DFT results

CaPb3Te4 (space group Pm-3m) (temperature: 300, doping: 20) was studied in scattering in proportion to the density of states in r2SCAN with spin-orbit coupling, where its Seebeck coefficient at 300 K and an electron concentration of 10²⁰ cm⁻³ with a scattering rate proportional to the density of states equals 6 μV/K and its Seebeck coefficient α at 300 K for 10²⁰ cm⁻³ hole doping with relaxation time τ ∝ 1/DOS equals -26 μV/K.
tetragonal Ag$_2$MgGeTe$_4$ (space group No. 121) was studied in r2SCAN, where its magnetic moment per atom equals 0.0 μB per atom.
Within the study of adsorption in HSE06 (starting from r2SCAN's structures), the (112) surface of ScPt2Si (space group Cmcm) is found to have an E$_{ads}$ of CO (HSE06) of -1.46 eV.
orthorhombic NdNb₂O₆F (space group Imma) was studied in G0W0 from r2SCAN, before the exciton (remark: 4f levels left out), where its computed E$_g$ (G0W0, no excitonic correction) equals 4.15 eV.
monoclinic Ca$_8$Mn$_{15}$SnSb$_{16}$ (space group No. 8) was studied in r2SCAN+rVV10, where its E$_{form}$ equals -0.6 eV/atom.
Within r2SCAN, rhombohedral AgSeCN (space group No. 160) is found to have a magnetic moment per atom of 0.0 μB per atom.
Within HSE06, orthorhombic Zn$_2$BeO$_3$ (space group No. 44) is found to have an E$_{form}$ of -1.9 eV/atom.
monoclinic Ca$_2$MoN$_3$ (space group No. 15) was studied in r2SCAN, where its magnetic moment per atom equals 0.0 μB per atom.
Within r2SCAN, orthorhombic V$_3$GaC (space group No. 63) is found to have a shear modulus μ of 93 GPa and a Young modulus of 240 GPa.
The (001) face of tetragonal ScMg$_2$Ni (space group No. 139) was studied in r2SCAN (remark: on the ScMg side of (001), next to Sc), where its dissociation barrier of adsorbed H$_2$ (r2SCAN) equals 0.28 eV, its energy barrier for dissociating gaseous H$_2$ on the surface (r²SCAN) equals 0.159 eV and its E$_{TS}$(H$_2$ dissociation, r²SCAN) equals 0.16 eV.
Within G0W0 from r2SCAN (with r2SCAN's spin-orbit coupling added), double perovskite Sr$_2$ZnWO$_6$ (space group No. 14) is found to have a computed direct QP gap (G₀W₀+SOC) of 5.01 eV and a smallest vertical gap minus band gap by single-shot GW including spin-orbit effects of 0.10 eV.
Within BEEF-vdW, on RPBE's structures, the (001) face of tetragonal Mg$_2$PdAg (space group No. 123) (slab: large) is found to have an energy of adsorption E$_{ad}$ of hydrogen at the BEEF-vdW level of 0.01 eV, a BEEF-vdW-computed energy of adsorption for CO of -0.47 eV and a BEEF-vdW adsorption energy of H relative to that of CO of 0.48 eV.
Within r2SCAN, Ag2HgGeTe2S2 (space group Fmm2) (no spin) is found to have an E$_{form}$ of -0.2 eV/atom.
BaGa (space group R-3m) was studied in r2SCAN, where its shear modulus μ equals 10 GPa and its Young modulus equals 25 GPa.
Within RPBE, the (10$\bar{1}$4) face of rhombohedral ZrTaC$_2$ (space group No. 166) is found to have a RPBE ΔE$_{ads}$(*N) of 0.31 eV.
trigonal Fe$_5$Ge (space group No. 164) was studied in r2SCAN, where its elongation ratio of the Wulff shape equals 1, its Wulff shape flatness equals 1.04, its mean surface energy of the equilibrium morphology equals 2.10 J m-2, its formation energy ΔE$_f$ for a 5 nm crystallite equals 0.140 eV/atom and its particle sphericity from the Wulff construction equals 0.97.
Within HSE06, orthorhombic NaLi$_2$BO$_3$ (space group No. 59) is found to have a computed band gap of 6.2 eV.
Within a search for surface states (r2SCAN), gamma-Si3N4 (space group Fd-3m) (remark: may differ on a face or cut of like energy) is found to have a computed extent of unoccupied surface states into the band gap of 3.18 eV, a computed in-gap extent of occupied surface states above the bulk VBM of 0.53 eV and a computed combined extension of occupied and unoccupied surface states into the gap of 3.72 eV.
rhombohedral Y$_3$Cu$_2$Al$_7$ (space group No. 166) was studied in r2SCAN, where its magnetic moment per atom equals 0.0 μB per atom.
monoclinic Sc$_3$TeSe (space group No. 11) was studied in r2SCAN, where its elongation ratio of the Wulff shape equals 1.13, its Wulff shape flatness equals 1.092, its percentage area of the main crystallographic form in the equilibrium habit equals 15 %, its mean surface energy of the equilibrium morphology equals 0.76 J m-2, its formation energy ΔE$_f$ for a 5 nm crystallite equals -1.065 eV/atom and its particle sphericity from the Wulff construction equals 0.95.
Within r2SCAN+rVV10, K2BeGeTe4 (space group I-42m) is found to have a magnetic moment per atom of 0.0 μB per atom.
orthorhombic Ti$_3$As$_4$O$_{12}$ (space group No. 37) was studied in HSE06, where its computed band gap equals 3.1 eV.
The hydrogen interstitial (H$_{i}$) in cubic YMg$_{16}$Al$_{12}$ (space group No. 217) was studied in r2SCAN, where its binding energy of an extra hydrogen atom to the host lattice equals -0.32 eV, its relaxation volume Ω$_{rel}$ of an interstitial hydrogen atom equals 3.3 Å3 and its net spin moment change of the simulation cell after inserting one hydrogen atom equals 0.00 μ_B.
Within r2SCAN, hexagonal Ti$_7$Sn$_4$ (space group No. 194) is found to have an atomic volume of 19 Å³/atom.
Within DD-r2SCANH, monoclinic K$_2$Ti$_4$O$_9$ (space group No. 12) is found to have a smallest vertical gap relative to the band gap E$_g$, both from DD-r2SCANH of 0.08 eV.
Within r2SCAN, hexagonal Fe$_7$Rh (space group No. 187) is found to have an E$_{form}$ of 0.1 eV/atom.
tetragonal KSrTa$_2$O$_6$ (space group No. 123) was studied in PBEsol, where its shear modulus μ equals 111 GPa and its Young modulus equals 283 GPa.
tetragonal YZrBi (space group No. 139) (compare: mixture) was studied in RPBE against the same mixture relaxed again, where its energy above the competing-phase mixture (RPBE) equals 48 meV per atom.
Within r2SCAN, the (100) face of tetragonal La$_4$Ni$_2$Ru (space group No. 122) (ISPIN = 1) is found to have a γ$_{surf}$ of 0.8 J m-2.
Within r2SCAN, monoclinic ThIrH$_3$ (space group No. 11) is found to have an elongation ratio of the Wulff shape of 1.16, a Wulff shape flatness of 1.1, a percentage area of the main crystallographic form in the equilibrium habit of 28 %, a mean surface energy of the equilibrium morphology of 0.965 J m-2, a formation energy ΔE$_f$ for a 5 nm crystallite of -0.518 eV/atom and a particle sphericity from the Wulff construction of 0.91.
chalcopyrite CdSnP$_2$ was studied in HSE06, where its computed band gap equals 1.2 eV. When it is measured, the band gap is 1.17 eV (chalcopyrite, 298 K, direct).
Within r2SCAN, tetragonal ZrTa$_3$C$_4$ (space group No. 139) is found to have a bulk elastic modulus of 312 GPa.